the gas-phase ligand exchange Cu(dmap)2 + Al(CH3)2Cl → Cu(dmap)Cl + Al(dmap)(CH3)2 (dmap: 1-dimethylamino-2-propoxide) was studied in ωB97X-D3(BJ), where its Cu-O distance (reacting bond in the first reactant) equals 1.88 Å, its Cu-O Mayer bond order (reacting bond in the first reactant) equals 1.17, its Hirshfeld charge on the Cu in the first reactant equals 0.57 e, its Al-Cl distance (reacting bond in the second reactant) equals 2.11 Å, its Al-Cl Mayer bond order (reacting bond in the second reactant) equals 1.14 and its Hirshfeld charge on the Al in the second reactant equals 0.58 e.